Computed values

crystal & system & theory & remark & result \\
\hline
an O vacancy with added H near the interface of Al2O3 on GaN(0001) & 1.1 Å into the amorphous Al2O3 from interface 1, the Ga face, (0001), of GaN against Al2O3 & HSE06 & one site in one model; includes a wider rearrangement of the stack; not checked against measurements & dissociation energy for release of a free H atom, defect charge q = +1 in both initial and final states 3.55 eV; H binding energy E$_{b}$ (free-atom reference, positive if bound, E$_{F}$ at the GaN CBM) 2.69 eV \\
P substituting for Si, plus added H, near the SiO$_{2}$/Si(001) interface in structural model 3 & 0.3 Å into the Si from interface 1 & HSE06 & one site in one model; the passivant doesn't stay bonded at the defect; not checked against measurements & dissociation energy for release of a free H atom, defect charge q = 0 in both initial and final states 3.91 eV; energy required to remove H as a free atom with E$_{F}$ at the top of the Si valence band 2.83 eV; binding energy relative to an isolated H atom with the Fermi level at Si midgap (positive = bound) 3.39 eV; dissociation energy to release a free H atom with the Fermi level at the CBM of Si (positive if bound) 3.91 eV \\
Si on Ga's site with added H near the interface of Al2SiO5 on GaN(0001) & 3.5 Å into the GaN from interface 1, the Ga face, (0001), of GaN against Al2SiO5 & HSE06 & one site in one model; the passivant doesn't stay bonded at the defect; not checked against measurements & dissociation energy for release of a free H atom, defect charge q = +1 in both initial and final states -0.78 eV; hydrogen binding energy referenced to the free atom (Fermi energy at the GaN valence-band maximum, positive if favourable) 2.75 eV; energy cost of removing the bound H as a free atom with E$_{F}$ at mid-gap of GaN 1.15 eV \\
As vacancy with added H near the Al$_{2}$O$_{3}$/Ga-terminated GaAs(001) interface & 1.7 Å into the GaAs from interface 1, the upper cation-terminated (001) face of GaAs against Al2O3 & HISS & one site in one model; the defect moves or rebonds away from this site; the passivant doesn't stay bonded at the defect; includes a wider rearrangement of the stack; its depth differs with its charge; not checked against measurements & H binding energy E$_{b}$ (free-atom reference, positive if bound, E$_{F}$ at the GaAs CBM) 2.60 eV \\
B_C associated with H near the interface of SiO$_{2}$ on 4H-SiC(11-20) & 2.2 Å into the 4H-SiC from interface 1 & HISS & one site in one model; includes a wider rearrangement of the stack; the passivant doesn't stay bonded at the defect; its depth differs with its charge; not checked against measurements & dissociation energy for release of a free H atom, defect charge q = +3 in both initial and final states 2.56 eV; dissociation energy for release of a free H atom, defect charge q = +2 in both initial and final states 2.49 eV; energy gained on binding a free H atom with the Fermi level at the top of the 4H-SiC valence band 2.56 eV \\
O dangling bond (back-bonded to two Hf atoms) with added H near the amorphous HfO$_{2}$/monolayer MoS$_{2}$ interface & 1.2 Å into the amorphous HfO2 from interface 2 & HSE06+D3(BJ) & one site in one model; the defect moves or rebonds away from this site; a lower structure may be missing; not checked against measurements & atomic H binding energy (positive if bound), E$_{F}$ at the VBM of single-layer MoS$_{2}$ 4.18 eV \\
S on As's site with added H near the interface of Al2O3 on As-terminated In0.5Ga0.5As(001) & 4.0 Å into the In0.5Ga0.5As from interface 1, the upper As-terminated (001) face of In0.5Ga0.5As against Al2O3 & HSE06 & one site in one model; not checked against measurements & dissociation energy for release of a free H atom, defect charge q = +1 in both initial and final states 1.08 eV; dissociation energy for release of a free H atom, defect charge q = 0 in both initial and final states 2.39 eV; energy cost of removing the bound H as a free atom with E$_{F}$ at mid-gap of In$_{0.5}$Ga$_{0.5}$As 1.71 eV; H binding energy E$_{b}$ (free-atom reference, positive if bound, E$_{F}$ at the In$_{0.5}$Ga$_{0.5}$As CBM) 1.96 eV \\
an N dangling bond (backed by two Si and one Ga) with added H near the interface of Si3N4 on the polar faces of GaN & 1.3 Å into the amorphous Si3N4 from interface 1, the Ga face, (0001), of GaN against Si3N4 & r2SCAN & one site in one model; a lower structure may be missing; not checked against measurements & energy cost of removing the bound H as a free atom with E$_{F}$ at mid-gap of GaN 3.81 eV; H binding energy E$_{b}$ (free-atom reference, positive if bound, E$_{F}$ at the GaN CBM) 2.62 eV \\
N on O's site with added H near the interface of amorphous Al2O3 on β-Ga2O3(-201) & 1.1 Å into the β-Ga2O3 from interface 1 & r2SCAN & one site in one model; the passivant doesn't stay bonded at the defect; includes a wider rearrangement of the stack; not checked against measurements & binding energy (positive if bound) relative to a free H atom (Fermi level at the VBM of β-Ga2O3) 4.99 eV \\